DFT results

Formula, Space group, Case, Theory, Remark, Result, measured
SrCaAu2Zn2, No. 14, 2 + 2 superlattice, DFT-HSE06, -, density of states within about 0.4 eV of the Fermi level 0.431 states/eV per atom, -
A15 Nb3Si, -, -, DFT-PBEsol, -, density of states within about 0.4 eV of the Fermi level 1.075 states/eV per atom, -
B2 PtAl, -, -, v2-sregTM, -, density of states within about 0.4 eV of the Fermi level 0.343 states/eV per atom, -
InSnCu2, No. 164, 2 + 2 superlattice, DFT-HSE06, -, density of states within about 0.4 eV of the Fermi level 0.299 states/eV per atom, -
ordered InSe0.5S0.5, No. 123, 1 + 1 superlattice, r²SCAN+D3(BJ), -, density of states within about 0.4 eV of the Fermi level 0.412 states/eV per atom, -
LaYOs4, F-43m, 1 + 1 superlattice, DFT-PBEsol, -, density of states within about 0.4 eV of the Fermi level 1.116 states/eV per atom; shear modulus (Hill average) 12.50 GPa; Young's modulus (Hill average) 36.78 GPa; highest zone-centre vibration of the computed cell 203.8 cm⁻¹; Poisson's ratio (Hill average) 0.471, -
HfTaSi, No. 46, -, DFT-PBEsol, -, density of states within about 0.4 eV of the Fermi level 0.513 states/eV per atom, -
HfVNi2Ge2, No. 25, 1 + 1 superlattice, DFT (LDA), -, density of states within about 0.4 eV of the Fermi level 0.715 states/eV per atom; largest spin moment on one atom 0.000 μB, -
Sc3SiS2, Immm, -, DFT-r2SCAN, -, density of states within about 0.4 eV of the Fermi level 0.309 states/eV per atom, -
Ba3PtPd4Au4, No. 12, 1 + 1 superlattice, DFT-HSE06, -, density of states within about 0.4 eV of the Fermi level 0.253 states/eV per atom, -
L12 TiIr3, Pm-3m, -, r²SCAN+rVV10, -, density of states within about 0.4 eV of the Fermi level 0.675 states/eV per atom, -
Sc4IrNi2Zn, R-3m, -, DFT-PBEsol, -, density of states within about 0.4 eV of the Fermi level 0.657 states/eV per atom, -
HfTaW2Si2, No. 42, -, DFT-PBEsol, -, density of states within about 0.4 eV of the Fermi level 0.664 states/eV per atom, -
Sc4Ag2MgCu, No. 38, 1 + 1 superlattice, AM05, -, density of states within about 0.4 eV of the Fermi level 0.991 states/eV per atom, -
LaAg2AlPb, No. 107, 1 + 1 superlattice, DFT-PBEsol, -, density of states within about 0.4 eV of the Fermi level 0.407 states/eV per atom, -
Ti4V, No. 87, -, DFT-PBEsol, -, density of states within about 0.4 eV of the Fermi level 1.878 states/eV per atom, -
Fe3Co2Ir2Cu, No. 99, 1 + 1 superlattice, WC, -, density of states within about 0.4 eV of the Fermi level 0.940 states/eV per atom; spin polarisation near the Fermi level -4.52 %; largest spin moment on one atom 2.767 μB, -
HfMn2AsP, Pmmn, 2 + 2 superlattice, revTPSS, -, density of states within about 0.4 eV of the Fermi level 0.796 states/eV per atom, -
LaCoNi, Imma, -, DFT-PBEsol, -, density of states within about 0.4 eV of the Fermi level 0.914 states/eV per atom; spin polarisation near the Fermi level -15.53 %; largest spin moment on one atom 0.367 μB, -
Ni2PdPtSi2, P21/m, 2 + 2 superlattice, DFT-r2SCAN, -, density of states within about 0.4 eV of the Fermi level 0.185 states/eV per atom, -
HfCuGa, No. 194, -, OFR2, -, density of states within about 0.4 eV of the Fermi level 0.608 states/eV per atom, -
Fe2Co4ZnSi, No. 129, 2 + 2 superlattice, DFT (LDA), -, density of states within about 0.4 eV of the Fermi level 0.721 states/eV per atom; spin polarisation near the Fermi level -39.04 %; shear modulus (Hill average) 100.5 GPa; Young's modulus (Hill average) 265.0 GPa; largest spin moment on one atom 2.626 μB; magnetocrystalline anisotropy (positive for an easy axis) 0.005 meV/atom, -
La2Y2Mg2AlGa, P4mm, 1 + 1 superlattice, TASK, -, density of states within about 0.4 eV of the Fermi level 0.546 states/eV per atom, -
HfInN2, P4/nmm, 2 + 2 superlattice, TASK, -, density of states within about 0.4 eV of the Fermi level 0.147 states/eV per atom, -
PtAg3, No. 221, -, DFT-HSE06, doubtful, density of states within about 0.4 eV of the Fermi level 0.214 states/eV per atom, -
Zr4Ag, No. 139, -, DFT-HSE06, -, density of states within about 0.4 eV of the Fermi level 0.813 states/eV per atom, -
L10 CoNi, -, 1 + 1 superlattice, DFT (LDA), -, density of states within about 0.4 eV of the Fermi level 1.204 states/eV per atom; spin polarisation near the Fermi level -62.28 %; largest spin moment on one atom 1.593 μB; magnetocrystalline anisotropy (positive for an easy axis) 0.077 meV/atom; magnetocrystalline anisotropy per volume (positive for an easy axis) 1.219 MJ/m³; orbital moment of the most magnetic element 0.090 μB, "Co0.5Ni0.5 (alloy, Fm-3m): magnetic anisotropy constant -0.0108 MJ/m³ (293 K, K1; composition in %); CoNi (Fm-3m): ordered moment 1.8 μB (for Co, neutron diffraction)"
AgCu6In, No. 187, -, DFT (LDA), "doubtful: the k-mesh, or the interpolation on it, may be too coarse", density of states within about 0.4 eV of the Fermi level 0.259 states/eV per atom, -
HfTiV4Mo2N4, No. 31, 2 + 2 superlattice, DFT-r2SCAN, -, density of states within about 0.4 eV of the Fermi level 0.603 states/eV per atom, -
La2PdPtGa2N2, No. 115, 1 + 1 superlattice, DFT-r2SCAN, -, density of states within about 0.4 eV of the Fermi level 0.305 states/eV per atom, -
ZrTiNb4Cd2, No. 115, 1 + 1 superlattice, DFT-HSE06, -, density of states within about 0.4 eV of the Fermi level 0.877 states/eV per atom, -
Ti2GaC, No. 160, -, DFT-HSE06, -, density of states within about 0.4 eV of the Fermi level 0.268 states/eV per atom, -